Calculated properties

| Crystal | Space group | Method | Result |
|---|---|---|---|
| LaThTe6 | Amm2 | vdW-DF3-opt2 | mass per unit volume 7.46 g cm⁻³; E_hull (compound itself excluded from the hull) -23 meV/atom; density of states at the Fermi level 0.24 per eV per atom |
| AcAlGe(101) | Imma | DFT (r2SCAN) | electron work function 2.3 eV |
| Ir/Co3/Ru2 (ε = −1%) | - | spin-polarised PBEsol | work function 5.10 eV; W_sep of the cap 5.28 J m-2 |
| ordered Hf0.5Zr0.5O4Te | P21 | DD-RSH-CAM | theoretical band gap energy E_g from DD-RSH-CAM 5.82 eV |